Simulation summary

Within the study of doping limits (r²SCAN, against HSE06's band edges), ordered In1.5Ga0.5O3 in R-3, no. 148 is found to have a VBM-referenced Fermi energy at the hole-doping limit of 1.09 eV and an n-type doping limit below the conduction band minimum of -1.77 eV.
Ca3Cd(O2)4 in P2 was studied in r2SCAN, where its average volume per atom equals 12.2 Å3/atom.
Within r2SCAN, KSbTe3O12·H2O in P1 is found to have a theoretical density of 4.86 g/cm3 and an E_coh of 3.77 eV/atom.
Within an optimally tuned hybrid, Nd2S2Se in Pnma, no. 62 (remark: 4f levels left out) is found to have a computed band gap Eg of 1.41 eV.
Al3O4(OH) in P-1 was studied in r2SCAN, where its K0 equals 195 GPa.
Within r2SCAN, Ca2LaCd2Ge2O8(AsO4) in I41/acd is found to have a formation energy per atom of -2.29 eV/atom.
The (110) surface of pyrochlore scandium disilicate (against: GaAs) was studied in band alignment (HSE06, as a correction to r²SCAN), where its HSE06 CBO vs. GaAs equals 2.08 eV, its Ev(GaAs) − Ev at the HSE06 level equals 2.24 eV and its HSE06 limiting barrier height from GaAs at the most stable surface equals 2.08 eV.
Cs2PdTe2 in Immm, no. 71 was studied in r²SCAN+rVV10, where its average volume per atom equals 37.9 Å3/atom.
The (201) surface of Au7Cu11Si2 in C2, no. 5 was studied in r2SCAN, where its surface formation energy equals 1.23 J m-2.
Within r²SCAN+rVV10, As3Hf2Si in P-4m2, no. 115 is found to have a total magnetic moment per atom of 0.00 μ_B/atom.
BiO9Ru3 in R-3, no. 148 was studied in r²SCAN+rVV10, where its shear elastic modulus equals 40 GPa and its Young's modulus (Y) equals 103 GPa.
The (001) surface of AlGeSe4 in I-42m, no. 121 was studied in r²SCAN+rVV10, where its work function Φ equals 5.70 eV.
Within r²SCAN+rVV10, Mn5Sb2Sn10V in F222, no. 22 is found to have a theoretical density of 7.85 g/cm3, an E_hull (compound itself excluded from the hull) of 81 meV/atom, an E_coh of 3.50 eV/atom and a D(EF) of 0.57 per eV per atom.
Within r²SCAN+rVV10, As10Cs10Mg7Zn3 in Pmm2, no. 25 is found to have a theoretical density of 4.13 g/cm3, an E_hull (compound itself excluded from the hull) of 123 meV/atom and an E_coh of 2.52 eV/atom.
Within r2SCAN, Li5AlO4 in Pmmn is found to have a clamped-ion permittivity ε∞ computed with the r2SCAN functional of 2.65.
MnFe2Sb2(PO4)5(SO4) in P1 was studied in r²SCAN+U, where its theoretical density equals 3.67 g/cm3 and its E_hull (compound itself excluded from the hull) equals 34 meV/atom.
Sc2Hf5NbN8 in I4/mmm was studied in r2SCAN, where its total magnetic moment per atom equals 0.00 μ_B/atom.
BiRh2Te3 in Pm, no. 6 was studied in r2SCAN, where its K0 equals 100 GPa.
Within r²SCAN+rVV10, C2N2Sc5 in R-3m, no. 166 (treated as non-magnetic) is found to have a formation energy per atom of -1.32 eV/atom.
Be3Fe2Ta in P6/mmm, no. 191 was studied in PBEsol, where its theoretical density equals 8.58 g/cm3, its E_hull (compound itself excluded from the hull) equals 130 meV/atom and its D(EF) equals 0.74 per eV per atom.
B2Ca2S5 in C2/c, no. 15 was studied in HSE06, where its computed band gap Eg equals 3.72 eV.
Within r2SCAN, the (001) surface of Gd2O24Sr21 in P2/m, no. 10 is found to have an E_vac − E_VBM of 3.66 eV.
Within learned potential, on a structure that it relaxed and DFT didn't, the (10-10) surface of manganese monogermanide (MnGe) in P6_3/mmc, no. 194 (slab: large) is found to have a machine-learning force field (MLFF) adsorption energy ΔE_ads of O at a geometry relaxed only with the MLFF of 0.63 eV.
Within r2SCAN, Al2B4NaTi in P6_3/mmc, no. 194 is found to have an average volume per atom of 11.7 Å3/atom.